Q: What does r2SCAN+rVV10 give for the etch step (*O)SiF3 + H2O(g) → *OH + SiF3(OH)(g) (H2O breaking the last Si-O back bond; once the site has reacted with 3 HF) on bare α-quartz SiO2(0001), closed by siloxane bridges (1.44 nm² cell)?
A: The Si-O distance at the transition state (a bond that the reaction forms) is 1.73 Å, the O-H distance at the transition state (a bond that the reaction forms) is 1.25 Å, the scissile O–H bond length in the transition structure is 1.18 Å, the scissile Si–O bond length in the transition structure is 1.91 Å and the lower limit on the imaginary-mode frequency ν$_{i}$ at the saddle point is 1060 1/cm.